According to HSE06 hybrid DFT, AuCu2(001) [I41/amd] (11.5 Å film) (remark: doubtful: it includes the strain energy of another functional's geometry) has a surface energy of 1.04 J/m².

According to HSE12, Al8Si(101) [I4/mmm] (7.2 Å film) (remark: doubtful: it includes the strain energy of another functional's geometry) has a surface energy of 1.03 J/m².

According to HSE06 hybrid DFT, RhPt2Ga2(10-11) [P-3m1] (8.8 Å film) (remark: doubtful: it includes the strain energy of another functional's geometry) has a surface energy of 1.55 J/m².

According to PET-OMat-S (machine-learned potential), Ti5Se4(001) [I4/m] (3.4 Å film) has a surface energy of 1.11 J/m².

At the HSE06 hybrid DFT level, Hf2InB2(110) [Cmmm] (9.1 Å film) (remark: doubtful: it includes the strain energy of another functional's geometry) shows a surface energy of 2.30 J/m².

At the r2SCAN+SOC level, HgZn4S3Se2(010) [Imm2] (7.9 Å film) (remark: doubtful: it includes the strain energy of another functional's geometry) shows a surface energy of 0.41 J/m².

At the HSE12s level, Sr3PtGa3Ge2(10-10) [P-62m] (6.2 Å film) (remark: doubtful: it includes the strain energy of another functional's geometry) shows a surface energy of 0.86 J/m².

At the DFT-LDA level, gamma-SrRh2As2(100) (6.0 Å film) (remark: doubtful: it includes the strain energy of another functional's geometry) shows a surface energy of 1.30 J/m².

At the r2SCAN+D3(BJ) level, the (001) surface plane of calcium pyroselenite (CaSe2O5) [C2/c] (8.0 Å film) shows a surface energy of 0.38 J/m².

According to r2SCAN+rVV10, the (11-20) surface of Zr2Ni3Sn2 [R3m] (10.9 Å film) (remark: doubtful: it includes the strain energy of another functional's geometry) has a surface energy of 1.95 J/m².

According to Stillinger-Weber (force field), Cd4ZnS5(11-20) [R3m] (8.1 Å film) has a surface energy of 0.95 J/m².

According to HSE12s, MgCd4Se5(010) [Cm] (6.4 Å film) (remark: doubtful: it includes the strain energy of another functional's geometry) has a surface energy of 0.40 J/m².